crystal, symmetry, case, method, remark, result
single Mo atom adsorbed on monolayer WS2, -, -, transition-state theory on r²SCAN+rVV10, this method missed its lab check on barriers; functionals disagree on its spin, jump rate per path along the easiest diffusion direction at 25 °C 8.4e+10 s⁻¹
gas-phase reaction SnCl4(NHMe2) → SnCl4 + HNMe2, -, -, ωB97M(2)//PBE0-D3(BJ), not checked against measurements, bond-breaking enthalpy at 298 K 82.4 kJ/mol
phi-AgIn2, I4/mcm, r2SCAN structure, LAK, -, "product of bulk resistivity and electron mean free path for current along a, with constant mean free path 9.65 ×10⁻¹⁶ Ω m²; ρ₀λ product along c (constant mean free path approximation) 9.38 ×10⁻¹⁶ Ω m²; resistivity × mean free path (constant MFP, based on direction-averaged conductivity) 9.56 ×10⁻¹⁶ Ω m²"
CH3NHCH2CH2N(CH3)CH3 adsorbed on the Ni/Si-terminated NiSi(111) surface, -, -, detailed balance with unit sticking on rev-vdW-DF2, this method missed its lab check on binding energies, "desorption rate constant at 200 °C, log10(k/s⁻¹) 1.3; desorption rate constant at 300 °C, log10(k/s⁻¹) 4.5; desorption rate constant at 400 °C, log10(k/s⁻¹) 6.8"
amorphous HfO2 sandwiched between TiN(001) electrodes with 5.2 additional O atoms/nm², -, "N atom (bonded to 1 C at 1.37 Å, 2 Ti at 2.00 to 2.14 Å and 1 Hf at 2.44 Å; bonded to the added C; 1.2 Å outside the electrode's outer plane) at C on O's site (in the electrode's outer plane) in a stack", LAK ΔSCF on r²SCAN geometries, "atoms' shifts narrowly missed their lab check; one small model of the interface; the stack has a lower, rebuilt form; includes a wider rearrangement of the stack; atoms move off their sites", "N 1s CEBE (zero at EF, scale calibrated to one measured line) 396.80 eV; N 1s core-level shift relative to the mean binding energy inside the defect-free electrode -0.44 eV"
non-crystalline SiO2, -, "one Ne atom, at one cell's bottleneck, in a ring of 7 Si and 7 O atoms, centred 2.05 Å from the nearest atom of the undisturbed glass, closest contact Ne to O 2.49 Å, at the transition state", r²SCAN+rVV10, a learned potential made the glass, QTAIM charge of Ne -0.03 e; largest atomic displacement u_max (glass atoms only) 0.48 Å; strain energy stored in the glass 0.18 eV
fourth intermediate in the aqueous cleavage of the Si-O bond of SiF3-OSi(NH2)3 (a cluster model of silicon oxynitride) by HF2⁻, -, "3 further explicit waters, etchant at 1 mol/L, associative path; at this point: adduct", B3LYP-D4/C-PCM, -, distance between the central Si and the leaving O 1.637 Å
elementary step CHCHCH* → CHCHC* + H* at the N/Ti-terminated (100) surface of TiN, -, -, rev-vdW-DF2, not checked against measurements, reaction energy with each species adsorbed separately 0.70 eV
YCo2Si2, I4/mmm, -, RPBE + Boltzmann transport, the same calculation in r2SCAN missed its lab check, "phonon-limited electrical resistivity along a at 295 K 18.9 μΩ cm; ρc(295 K), phonon-limited 10.4 μΩ cm; phonon-limited electrical resistivity at 295 K, averaged over directions 14.9 μΩ cm"
Mo(110) with one threefold-site O atom per two top-layer Mo atoms (2×1 periodicity), -, "F atom (bonded to Mo; F-Mo 1.86 Å) of intact adsorbed MoF6, coverage 0.89 per nm²", PBEsol ΔSCF on r²SCAN+rVV10 geometries, "its lab check passed, but had no case like this; partly dissociated, with a bond stretched by over 18%; at best metastable, as a reacted form is lower; a bond of the surface opens", fluorine 1s electron binding energy below the Fermi level after calibration against a single experimental peak 683.72 eV
"WBr(ads) on Si-terminated WSi2(112), tetragonal phase", -, -, rev-vdW-DF2, -, smallest bond length between W of the adsorbate and Si of the surface 2.49 Å; shortest adsorbate-surface W-W bond length 3.23 Å; intra-adsorbate W–Br bond length 2.42 Å
reaction 2 Ni(EtCp)2(g) + 3 Al(CH3)3(g) → Ni2Al3(s) + 4 cyclo[C(CHCH3)CHCHCHCH](g) + 9/2 C2H4(g) + 13/2 H2(g), -, -, ωB97M(2) with measured sublimation enthalpies and rev-vdW-DF2's formation energy of the solid, the same calculation in ωB97M-V missed its lab check, enthalpy change of the reaction at 298 K 6.54 eV
H-covered Si(001)-2×1, -, "band of the twist of GeH2 bonded to two Si (mixed with the wag of GeH2 bonded to two Si; 2 modes per cell) at the reacting site before the step H* + H* → H2(g) (with one atom from each of two neighbouring top atoms that aren't dimerised (GeH-H and GeH-H); each site atom also has an outer H), 2.4 nm² cell", rev-vdW-DF2, not checked against measurements, out-of-plane IR intensity per cell 0.0 km/mol
free pair of neutral iron and nickel atoms, -, "lowest electronic state found, relative to the separate atoms", scalar-relativistic LDA, not checked against measurements, interaction energy ΔE_int at 2 Å -3.842 eV
cubic In2O3, -, "rhodium dopant on an indium site (Rh_{In}), S6-symmetric In site, neutral", r2SCAN meta-GGA, -, on-site force constant of Rh along the softest direction 24.1 eV/Å²; on-site force constant of Rh along the intermediate principal axis 29.6 eV/Å²; maximum principal value of the onsite force-constant tensor Φii of the rhodium atom 29.6 eV/Å²
single Ga atom on freestanding pristine monolayer 1T-HfS2, -, -, rev-vdW-DF2 on r²SCAN+rVV10 geometries, not checked against measurements; may not be converged, barrier to cross the sheet from its landing position 4.18 eV
beta-Si3N4, -, "germanium dopant on a nitrogen site (Ge_{N}), on the N site with 3 Si neighbours at a mean 1.74 Å, net spin 1 μB at charge -2 and 0 μB at charge -3", HISS + one-dimensional multiphonon theory with HSE06 coupling, "it has rearranged away from the named sites; one charge is never the lowest (negative U); the repulsion is overstated; such values missed their lab check badly, and real capture can be far faster", "electron-capture cross section of the -2 charge state at 300 K, direct multiphonon process 1.1e-20 cm²"
amorphous HfO2 with 6.7×10¹⁴ F atoms/cm², -, "reaction HfBr* + F* + HBr(g) → HfBr2* + HF(g) at a top Hf atom (originally bonded to 5 F and 1 O), 1.19 nm² cell", RPBE//r²SCAN+rVV10, "not checked against measurements; a state may be metastable; one patch of a glass that a learned potential made; the surface is metastable, as it has a lower form", reaction energy of ligand uptake 0.48 eV
bond scission of adsorbed CH3C(CH)NCHC that gives CH3C(CH)N* and CHC* on the Si-terminated (111) surface of CoSi2, -, -, rev-vdW-DF2, this method missed its lab check, "intrinsic activation energy of the surface step, from the adsorbed reactant 1.45 eV"
"lithium- and silicon-codoped wurtzite GaN, with 12.5% and 25% of cation sites occupied, respectively", -, "stress-free, one quasi-random Ga30Si12Li6N48 cell", DFT (PBEsol), not checked against measurements, longitudinal wave velocity along the c axis at constant electric displacement 8.40 km/s
F on O's site in amorphous In-Ga-Zn oxide (In:Ga:Zn = 1:1:2), -, "at an O site originally bonded to Zn at 1.93 Å, Zn at 2.01 Å, In at 2.08 Å, Zn at 2.11 Å", HSE06 (relaxed in HSE06), a learned potential made the glass; not checked against measurements; one site in one model, charge-state transition level (−/+) under the CBM -0.26 eV
amorphous Ga-Zn oxide (Ga:Zn = 1:5), -, "O atom (bonded to 4 Zn; 2.89 Å from the defect) at an O vacancy holding one H (charge -1; as H on metal; the missing O was bonded to 4 Zn; nearest metals Zn at 1.7 Å, Zn at 2.1 Å, Zn at 2.2 Å, Zn at 2.7 Å and Ga at 3.1 Å)", r2SCAN meta-GGA, "not checked against measurements; a learned potential made the glass; it may ionize in a larger cell; metals trap two of the electrons, and in HSE06 such forms are almost never as stable as charge +1; without the cell's charged background, about 0.2 eV higher per unit of positive charge; with the core hole its sign may differ", "O 1s binding energy shift in the initial-state approximation, relative to the O mean in the pristine film 0.02 eV; initial-state O 1s core-level binding energy shift relative to the same atom in the defect-free structure -0.04 eV"
free pair of neutral argon and osmium atoms, -, "lowest electronic state found, relative to the separate atoms", scalar-relativistic ωB97M-V, "not checked against measurements; lacks spin-orbit coupling, which matters here", interaction energy ΔE_int at 1 Å 141.2 eV; interaction energy ΔE_int at 1.1 Å 89.96 eV; interaction energy ΔE_int at 1.2 Å 58.49 eV; interaction energy ΔE_int at 1.3 Å 38.56 eV; interaction energy ΔE_int at 1.4 Å 25.66 eV; interaction energy ΔE_int at 1.5 Å 17.24 eV
"Ir(fcc)/Nb(bcc, 4 ML)/Ir(fcc) stack in the (111)/(110)/(111) orientation", -, "listed from the bottom up, matched at 6:5:6 surface cells, strained by up to 0.8%, each crystal's close-packed rows turned from the last one's by 19° then 19°, the two leads aligned", LAK + Landauer transport, the same calculation in r2SCAN missed its lab check on sharp joins of pure metals; an idealized interface, resistance–area product (RA) 1.54 fΩ m²; mean electron reflection probability 74.1 %; area-normalized Landauer conductance 0.4814 ×10¹⁵ S/m²